Computed values

Calculations on trigonal YScAlN₃ in P3m1 with DFT (PBE) (remark: doubtful: the gap is so narrow that the bands may be inverted) yield a harmonic mean of the directional hole effective masses of 0.427 mₑ.